DFT results

Calculations on a Ti atom (bonded to 4 O at 1.75 to 2.09 Å and 2 N at 2.13 to 2.27 Å; bonded to the added O; 1.2 Å outside the electrode's outer plane) at interstitial O (2.5 Å into the monoclinic ZrO2(010) from the electrode's outer plane) in a stack of stack of ZrO2 (monoclinic, (010) orientation) between TiN(001) electrodes with its oxygen content raised by 5.5 atoms/nm² with LAK ΔSCF on r²SCAN geometries (remark: atoms' shifts narrowly missed their lab check; one small model of the interface; includes a wider rearrangement of the stack; atoms move off their sites) yield a core-level Ti 2p binding-energy shift (relative to the same atom without the defect) of 0.38 eV.
Calculations on Si on C's site next to Ti on Si's site in 4H-SiC [P63mc] (4H polytype, charge 0, on the C site with 4 Si at 1.89 Å and the Si site with 4 C at 1.88 to 1.89 Å, atom: Ti with 4 C at 1.99 to 2.33 Å and 4 Si at 2.35 to 2.64 Å, part of the defect) with PBEsol ΔSCF on r²SCAN geometries (remark: such values missed their lab check, which had only other elements) yield a core-level Ti 2p binding-energy shift (relative to Ti on Si's site at charge 0) of -0.83 eV.
With PBEsol ΔSCF on r²SCAN geometries, we obtain for the Ti_Hf–Vac_O center in zircon-type HfSiO4 (charge +2, atom: Ti with 7 O at 1.86 to 2.33 Å, part of the defect) (remark: such values missed their lab check, which had only other elements; less sure, as charge may have moved towards the hole) a core-level Ti 2p binding-energy shift (relative to Ti on Hf's site at charge 0) of 0.57 eV.
Calculations on the Li_Ga–Ti_Ga center in monoclinic Ga2O3 (charge -1, on the Ga site with 6 O at 1.94 to 2.07 Å, atom: Ti with 6 O at 1.79 to 2.21 Å, part of the defect) with r²SCAN ΔSCF (remark: such values missed their lab check, which had only other elements) yield a core-level Ti 2p binding-energy shift (relative to Ti on Ga's site at charge +1) of -1.06 eV, an initial-state part of the Ti 2p shift (relative to Ti on Ga's site at charge +1) of -1.22 eV and a final-state (screening) part of the Ti 2p shift (relative to Ti on Ga's site at charge +1) of 0.16 eV.